Within HSE06 on r²SCAN geometries, an O atom (neighbours Zn at 1.94 Å (which has 4 O), Zn at 2.03 Å (5 O), In at 2.11 Å (5 O), Zn at 2.11 Å (3 O); 2.76 Å from the defect) at interstitial H (charge -1; as H on metal; nearest metals Zn at 1.6 Å, Zn at 1.9 Å, In at 2.2 Å, Zn at 3.0 Å and In at 3.4 Å) in In-Zn-O in the amorphous phase (In:Zn at. ratio 1:2) (remark: such values missed their lab check; a learned potential made the glass; usually not the lowest form at this charge; the sign means little, as η is near 1) is found to have a ¹⁷O QCC (C_Q) of -2.88 MHz and a quadrupolar asymmetry parameter ηQ of 0.89.
Within rev-vdW-DF2//r²SCAN+rVV10, the reaction Sn* + 4 F* + C2H6(g) → Sn vacancy + SnF3(C2H5)(g) + HF(g) at a top Sn atom (originally bonded to 6 F) on SnF4(001) (1.65 nm² cell) (remark: r2SCAN+rVV10 missed its lab check on which materials etch) is found to have an overall energy of reaction per atom etched of 3.47 eV.
hydrolytic cleavage of the silicon–oxygen bond of the SiO₂ model compound Si(OSiH₃)F₂-OSiH₃ by H2O in an aqueous medium (neat H₂O, 4 added explicit H₂O, associative route other than the lowest-lying one located) was studied in PBE0-D3(BJ)/SMD//B3LYP-D4 (remark: this method missed its lab check), where its largest free energy barrier at 25 °C measured from the reactants or any preceding minimum equals 53.3 kJ mol⁻¹.
Within r²SCAN+rVV10 on r²SCAN geometries, an extra Rh atom in amorphous GeSe (charge +1, mean over cells) (remark: not checked against measurements; a learned potential made the glass; a saddle is unconfirmed) is found to have an activation barrier for moving 10 Å from the ground-state site of 2.26 eV.
The Pt_Si-Sb_Si associate in Si (charge 0, spin 1/2, about Cs symmetry, nucleus: Si with 4 Si at 2.35 to 2.36 Å, 5.91 Å from the atom with the most spin, mean of 2 alike) was studied in r²SCAN on HSE06 geometries, where its spin density integrated over the atom's Voronoi cell equals 0.030 electrons.
Within PBEsol ΔSCF on r²SCAN+rVV10 geometries, a Si atom (in Cl5Si2; bonded to 2 Cl and Si, and to O of the surface) of the adsorbed product of the step O-H* + Si2Cl6 → O-Si(SiCl3)Cl2* + HCl (SiCl3 = trichlorosilyl) on GaN(0001) with H₂O adsorbed on a quarter of the first-layer Ga atoms and OH on all the others (coverage 0.95 × 10¹⁴ cm⁻²) (remark: its lab check passed, but had no case like this; the slab has an unscreened polarization field; the surface is metastable, as it has a lower form; the slab's own field lowers the top's lines by roughly 0.2 eV against the substrate's; the product may have lower forms) is found to have a Si 2p3/2 binding energy (referenced to the vacuum level of the adsorbate-free surface, calibrated to one measured line) of 107.00 eV.
An O atom (bonded to Ru) of intact adsorbed RuO4 on clean (001)-oriented monoclinic HfO₂ surface (coverage 0.95 × 10¹⁴ cm⁻²) was studied in r²SCAN ΔSCF on r²SCAN+rVV10 geometries (remark: not checked against measurements; the surface is metastable, as it has a lower form; a bond of the surface opens; less sure, as electrons probably drifted into a level that the hole pulls down), where its EB(O 1s) − EB(O 1s, O bonded to Ru in RuO₄ gas) equals -1.51 eV and its final-state component ΔE_final of the O 1s shift from O bonded to Ru in RuO₄ gas equals -2.12 eV.
Within HSE06 ΔSCF on r²SCAN geometries, a metal with a share of the trapped electrons at interstitial H (charge -1; with two electrons trapped on metals) in amorphous In-Ga-Zn oxide (In:Ga:Zn = 4:1:1) (remark: not checked against measurements; a learned potential made the glass; most sites may ionize in a larger cell; some sites include a lasting rearrangement of the glass; most sites are probably less stable than at charge +1) is found to have a dispersion (1 s.d.) of zinc 2p core-level shifts among the 4 such sites occupied by zinc of 0.23 eV.
Within PBEsol on r²SCAN geometries, vacancy-mediated rhodium diffusion in Nb (space group Im-3m) (substituting for Nb, as a complex with a vacant Nb site) (remark: not checked against measurements) is found to have a migration barrier in all three dimensions of 1.62 eV, a highest saddle-point energy for solute jumps, relative to the most stable solute–vacancy pair of 1.62 eV and an Eb(solute–vacancy), with Eb > 0 for attraction of 0.23 eV.
The point defect Re_Al in ordered In₀.₂₅Al₀.₇₅P (space group P-43m) (alloy with ordered site occupancies) was studied in HSE06 (remark: a charge may not be stable), where its highest thermodynamically stable charge state equals 2 e.
Within RPBE on r²SCAN+rVV10 geometries, (0001)-oriented wurtzite ZnO between shorted (110)-oriented tungsten electrodes (8 cation layers, body-centred cubic W strained to fit the film, single domain) (remark: not checked against measurements; an interface reacted; sensitive to the k-mesh; a band edge is near the Fermi level in r2SCAN+rVV10, so carriers may spill into the film) is found to have an out-of-plane electric field in the film (negative when opposite to the polarization) of 0.9 MV/cm.
Within HSE06, Zr on Y's site in cubic Y2O3 (space group Ia-3) (charge 0, spin 1/2, on the Y site with 6 O at a mean 2.28 Å, about C3 symmetry, nucleus: Zr with 6 O at 2.17 to 2.25 Å, part of the defect and with the most spin) (remark: hardly checked against measurements for such a metal; much of the isotropic part may be the PAW potential's error; the isotropic part is numerically unsure by about 3 MHz; the orbital term is left out, and may be large; the isotropic part lacks core polarization) is found to have a ⁹¹Zr hyperfine interaction tensor eigenvalue closest to zero of -48.2 MHz, a ⁹¹Zr principal hyperfine coupling constant of intermediate magnitude of -48.2 MHz and an A(⁹¹Zr) principal value (largest in magnitude) of -78.6 MHz.
Within harmonic transition-state theory on optB88-vdW//rev-vdW-DF2, the reaction CHCH(CH)O* → CHCHO* + CH* on Rh(100) (remark: the same calculation in rev-vdW-DF2 missed its lab check on barriers) is found to have a lg(k_fwd/s⁻¹) at 200 °C of 8.6, a lg(k_fwd/s⁻¹) at 300 °C of 9.5, a lg(k_fwd/s⁻¹) at 400 °C of 10.1 and a base-10 logarithm of the per-site reverse rate constant in s⁻¹ at 300 °C and unit coverages of -4.9.
the second intermediate in the aqueous cleavage of the Si-O bond of Si(OSiH3)2(OH)-OH (a cluster model of SiO2) by F⁻ with NH4⁺ (3 further explicit waters, etchant at 1 mol/L, its parts already together, associative path; at this point: adduct) was studied in ωB97M-V/SMD//B3LYP-D4, where its Wiberg bond order (WBO) of the silicon–oxygen bond to the leaving group equals 0.73, its IAO net charge q(Si) of the central atom equals 1.92 e, its leaving-oxygen IAO charge equals -0.91 e and its bond order (Wiberg) of the new Si–F linkage equals 0.49.
The point defect Rh_Ga in monoclinic Ga₂O₃ (Ga site, CN = 6 (O), d_avg = 2.00 Å, M = 2 μB (q = +2), 1 μB (q = +1)) was studied in r2SCAN (remark: one charge would lose its carrier to a band; this method missed its lab check), where its charge-state transition level (2+/+) referenced to the VBM equals -0.07 eV and its charge-state transition level (2+/+) under the CBM equals 3.09 eV.
Within PBEsol, an isolated Fe adatom at the B-type step (triangular microfacet) on Ti(0001) (remark: the same calculation in r2SCAN+rVV10 missed its lab check on metal adatoms; the adatom is metastable, as it's lower once it enters or rearranges the surface; functionals disagree on its spin) is found to have an E_ads at the step foot (vs. free atom, negative = bound) of -5.948 eV.
Within r²SCAN ΔSCF on HSE06+D3(BJ) geometries, an O atom (bonded to 1 O at 1.46 Å and 3 Hf at 2.09 to 2.29 Å; 1.5 Å from the defect's centre; 2.4 Å into the amorphous HfO2 from the interface) at an O dangling bond (backed by three Hf) (charge +1; 1.5 Å into the amorphous HfO2 from the interface) in a stack of a-HfO₂ on monolayer WS₂ (remark: atoms' shifts narrowly missed their lab check; one small model of the interface; the defect has rebonded away from its first site) is found to have an O 1s core-level shift with respect to the mean binding energy in the interior of a-HfO₂ without the defect of 2.78 eV.
the pre-reaction complex of the gas-phase protolysis RuO(OH)₂F₂ + H₂O → RuO(OH)₃F + HF (S = 0) was studied in PW6B95-D3(BJ)//ωB97X-D3(BJ) (remark: not checked against measurements), where its H − H(separated reactants) at 298 K equals -28.6 kJ mol⁻¹.
The band of the symmetric Hf-O stretch of O bonded to two Hf (mixed with the symmetric Hf-O stretch of OH bonded to two Hf; one mode per cell) at the reacting site after the step Hf-O-H* + HfCl4 → Hf-O-HfCl3* + HCl (earlier: HfCl4 binds at O-H and loses Cl as HCl, then H2O replaces the grafted group's Cl with OH, releasing HCl (three times)) on low-cristobalite SiO₂(101) (single-silanol coverage: 4.9 nm⁻²) (1.6 nm² surface cell) was studied in PBEsol (remark: not checked against measurements; the product may have lower forms; less sure, as it couples to atoms that were held; rough, from few k-points), where its sum of the two in-plane components of the infrared intensity per cell equals 48 km/mol.
a shorted capacitor of wurtzite AlN (0001) between Al(111) electrodes (8 cation planes thick, fcc Al strained to fit the film, abrupt single-domain model, polarized from bottom to top, with one N vacancy in the outermost layer at the bottom interface, one per 58 Å², neutral cell, planes counted from the interface that the polarization points away from) was studied in r²SCAN+rVV10 (remark: not checked against measurements; an electrode reconstructed), where its change in band position relative to the Fermi level in cation plane 1 on introducing the defect equals -0.41 eV, its change in band position relative to the Fermi level in cation plane 2 on introducing the defect equals -0.17 eV, its change in band position relative to the Fermi level in cation plane 3 on introducing the defect equals -0.13 eV, its change in band position relative to the Fermi level in cation plane 4 on introducing the defect equals -0.10 eV, its change in band position relative to the Fermi level in cation plane 5 on introducing the defect equals -0.08 eV and its change in band position relative to the Fermi level in cation plane 6 on introducing the defect equals -0.06 eV.
The N_Ni–N_Ni pair (both N atoms off-center) in NiSi (space group Pnma) (MnP-type lattice, supercell with 96 lattice sites, relaxed separation 3.08 Å, nominal site separation 3.34 Å, bridged by 1 host atom, 3 Si and 1 Ni in the coordination shell of each N) was studied in r2SCAN (remark: not checked against measurements; may include binding to the vacancy beside N; the interaction reaches far, so further shells and periodic images may matter), where its binding energy of the complex (positive if association is favoured) equals -0.372 eV.
The reaction HBr(g) → HBr(surface, split or whole) on initially bare (110)-oriented rutile TiO₂ after a surface uptake of 5.2 × 10¹⁴ HBr/cm² (1.15 nm² supercell) was studied in HSE06//r²SCAN+rVV10 (remark: not checked against measurements; a rebuilt layer, which a real surface needn't reach; sensitive to the slab's thickness), where its coverage-averaged reaction energy, 0 → this coverage equals -0.75 eV and its ΔEr averaged over the coverage interval starting at 3.5 nm⁻² and ending at this coverage equals -0.25 eV.
An O atom (bonded to 1 In and 4 Zn; 3.37 Å from the defect) at an O vacancy (charge +2; the missing O was bonded to 4 Zn; nearest metals Zn at 1.9 Å, Zn at 2.1 Å, Zn at 2.4 Å, Zn at 2.9 Å and Zn at 2.9 Å) in amorphous In-Zn oxide (In:Zn = 1:3) was studied in r2SCAN (remark: such values missed their lab check; a learned potential made the glass), where its ¹⁷O QCC (C_Q) equals 1.27 MHz and its quadrupolar asymmetry parameter ηQ equals 0.33.
Al on Si's site next to Al on Si's site in 3C-SiC (space group F-43m) (3C polytype, charge -1, spin 1/2, about C2v symmetry, nucleus: Si with 4 C at 1.85 to 1.89 Å, 3.57 Å from the atom with the most spin, mean of 4 alike) was studied in PBEsol on HSE06 geometries, where its spin density integrated over the atom's Voronoi cell equals 0.001 electrons.
Sc-doped tetragonal (P42/nmc) Hf₀.₂₅Zr₀.₇₅O₂ with Sc on 12.5% of cation sites and compensating vacancies on 3.12% of O sites (stress-free, Zr₂₁Hf₇Sc₄O₆₂ SQS supercell, one configuration) was studied in PBEsol (remark: not checked against measurements), where its calculated energy band gap (counting any defect levels) equals 3.96 eV.
Within LDA + Kubo-Greenwood on PBEsol geometries, a random distribution of Mo on the Ru sublattice of Ru (space group P6₃/mmc) (6.2 defects per 100 lattice sites, static lattice, directionally averaged) is found to have a residual resistivity ρ0 of 7.0 uOhm cm and a residual resistivity per unit defect concentration of 1.1 μΩ cm per % of sites.
Within HSE06, a Ga vacancy with added H near the interface of Al2O3 on As-terminated In0.5Ga0.5As(001) (5.4 Å into the In0.5Ga0.5As from interface 1, the upper As-terminated (001) face of In0.5Ga0.5As against Al2O3) (remark: one site in one model; a metastable level; this method missed its lab check) is found to have a thermodynamic charge transition level ε(-1/-2) referenced to the In₀.₅Ga₀.₅As valence band maximum of 0.24 eV.
Hf on Zr's site next to Y on Zr's site in monoclinic ZrO2 (space group P21/c) (charge +1, spin 1, about C1 symmetry, nucleus: Zr with 7 O at 2.09 to 2.18 Å, 2.18 Å from the atom with the most spin) was studied in DD-PBE0 on HSE06 geometries (remark: the isotropic part lacks core polarization), where its ⁹¹Zr anisotropic hyperfine coupling constant b (A∥ = a + 2b) equals 0.20 MHz.
Interstitial H (charge 0; as H on metal; nearest metals Zn at 1.7 Å, In at 2.2 Å, Zn at 2.3 Å, In at 2.6 Å and Zn at 2.9 Å) in In-Zn-O in the amorphous phase (In:Zn at. ratio 1:1) was studied in HSE06 (remark: not checked against measurements; a learned potential made the glass; the structure isn't a minimum in HSE06), where its energy of this form relative to the mean of the charge states either side, positive when it is never stable, counting only the hydride at -1 equals 2.35 eV.
the reaction Ti(cyclo[CCHCHCHCHCH])(C6H6)* → Ti(C6H6)* + cyclo[CCHCHCHCHCH]* on Si-terminated TiSi(210) (axes b < c < a) was studied in harmonic transition-state theory on optB88-vdW//rev-vdW-DF2 (remark: the same calculation in rev-vdW-DF2 missed its lab check on barriers; the saddle has no imaginary mode on a rigid slab), where its base-10 logarithm of the per-site reverse rate constant in s⁻¹ at 300 °C and unit coverages equals 7.8.
Within ωB97M-V/SMD//B3LYP-D4, the cleavage of the Si–Si bond in the Si cluster model Si(SiH₃)F₂-SiH₃ by aqueous OH⁻ (without additional explicit water molecules, etchant 1 mol L⁻¹, associative route) (remark: this method missed its lab check; with so few waters the barrier may be far off) is found to have a largest free energy barrier at 25 °C measured from the reactants or any preceding minimum of 34.2 kJ mol⁻¹ and a per-bond log10 TST rate (rate in s⁻¹) for 1 M etchant at T = 25 °C of 6.8.
Within r2SCAN, an O atom (bonded to 2 In and 2 Zn; 3.09 Å from the defect) at interstitial H (charge -1; as a hydroxyl; nearest metals In at 2.4 Å, In at 2.5 Å, Zn at 2.6 Å, In at 2.7 Å and In at 2.8 Å) in amorphous In-Zn oxide (In:Zn = 2:1) (remark: such values missed their lab check; a learned potential made the glass; it may ionize in a larger cell; metals trap two of the electrons, and in HSE06 such forms are almost never as stable as charge +1; includes a lasting rearrangement of the glass) is found to have a ¹⁷O QCC (C_Q) of -3.30 MHz and a quadrupolar asymmetry parameter ηQ of 0.68.